DFT results

Compound; Symmetry; Method; Remark; Formation energy per atom [eV per atom]; lab value
MnPtNi2; P4/mmm; PBEsol; -; -0.20; -
Ni3AuIn2; P6/mmm; r²SCAN; -; -0.05; -
dicobalt nitride (Co2N); Pbcn; SevenNet-l3i5 (machine-learned potential); -; 0.02; -
HfCuGa2; Cmcm; PET-MAD-S 1.6 (machine-learned potential); -; -0.37; -
GaB3N3As; P3m1; r²SCAN; -; -0.23; -
C12H4I4O2S4; P-1; optPBE-vdW; -; -0.02; -
Ca4Pd3Zn; Pmm2; AM05; -; -0.53; -
cadmium germanium diphosphide (CdGeP2); Cm; r²SCAN-L; doubtful: it includes the strain energy of another functional's geometry; 0.01; CdGeP2 (I-42d): formation enthalpy = -97.2 kJ/mol
Zr4Cr3C2N5; R3m; LDA; doubtful: it includes the strain energy of another functional's geometry; -1.31; -
tricopper germanide (Cu3Ge); P6_3/mmc; r²SCAN+rVV10; doubtful: it includes the strain energy of another functional's geometry; 0.00; -
PbSi5C3Ge3; P3m1; LDA; doubtful: it includes the strain energy of another functional's geometry; 0.25; -
W2CrS4Se2; P3m1; BLYP; doubtful: it includes the strain energy of another functional's geometry; -0.70; -
Ga5N2P2Sb; R3m; PBEsol; -; -0.09; -
ordered NiMoSi1.5Ge0.5; P4mm; AM05; -; -0.27; -
Hg2Zn4SeTe5; P3m1; HSE06; -; -0.50; -
TaCr3Al2C2; P3m1; r²SCAN; -; -0.17; -
Sr4Sb2Se; I4/mmm; r²SCAN; -; -1.39; -
ordered Si0.5Sn0.5; F-43m; LDA; -; 0.14; -
ZrFe5B2; Immm; PBEsol; -; -0.38; -
YIr3Si2; P6/mmm; AM05; -; -0.96; -
Y2Au3Si; Pmm2; MS-PBEl; doubtful: it includes the strain energy of another functional's geometry; -0.89; -
Gd6CoPt7; R-3; PBE+U; -; -0.97; -
TiNb6Al; Amm2; MACE-MPA-0 (machine-learned potential); -; -0.09; -
ordered K2CuAs0.5Sb0.5; Amm2; rev-vdW-DF2; doubtful: it includes the strain energy of another functional's geometry; -0.35; -